First-principles data

One Kr atom in a-SiBCN containing 8 at.% H (Si$_{28}$B$_{24}$N$_{54}$C$_8$H$_{10}$ cell) was studied in rev-vdW-DF2 on r2SCAN+rVV10 geometries (remark: not checked against measurements; the glass is a bond-switching model; in some cells counted from a lower form of the glass), where its barrier to diffusion (highest point of the easiest path through the glass, relative to the lowest site, median over 5 cells) equals 2.55 eV.